First-principles data

CdGaSbTe (space group R3m)
functional: r²SCAN+rVV10
κ_L along a at room temperature (BTE, r2SCAN): 7.38 W m-1 K-1
BTE-calculated b-direction phonon thermal conductivity κ_ph at room temperature in r2SCAN: 7.38 W m-1 K-1
c-axis κ_lat at room temperature from first-principles Boltzmann transport (r²SCAN): 5.85 W m-1 K-1
r2SCAN BTE mean free path Λ_50 at 50% thermal conductivity accumulation at room temperature: 52.2 nm
Tr(κ_L)/3 of the isotopically pure material at room temperature (BTE, r2SCAN functional): 7.00 W m-1 K-1
four-phonon scattering rate of heat-carrying phonons normalized to their total rate at room temperature (Boltzmann equation, r2SCAN functional): 21.2 %

orthorhombic Ca3ZnAl (space group No. 63)
functional: vdW-DF-cx
density: 2.41 g cm⁻³
energy above the lowest-energy combination of other phases: 44 meV atom⁻¹
Fermi-level density of states: 0.77 per eV per atom